Simulation summary

the reaction CH3CH2CHC* → CH3CHCHC* + H* on Ru(10-11) / optB88-vdW//rev-vdW-DF2 (remark: the same calculation in rev-vdW-DF2 missed its lab check) / energy barrier for the surface reaction from the adsorbed initial state: 0.32 eV
reaction Mo(CH2CHCH2)Cp(CO)* → MoCp(CO)* + CH2CHCH2* on Mo(110) / rev-vdW-DF2 (remark: this method missed its lab check) / energy barrier for the surface reaction from the adsorbed initial state: 0.28 eV
bond scission of adsorbed CH₃CH(CH₃)OH that gives CH₃C(CH₃)OH* and H* on rhodium (111) / rev-vdW-DF2 (remark: this method missed its lab check) / energy barrier for the surface reaction from the adsorbed initial state: 0.79 eV / transition-state level on the energy profile, with the gas-phase reactant as zero: -0.04 eV
Ir(cyclo-CCH₂CH₂CHCHCH₂CH₂CH)* → Ir* + cyclo-CCH₂CH₂CHCHCH₂CH₂CH* on Ir(211) / r2SCAN+rVV10//rev-vdW-DF2 (remark: the same calculation in rev-vdW-DF2 missed its lab check; a much lower path may exist) / energy barrier for the surface reaction from the adsorbed initial state: 1.94 eV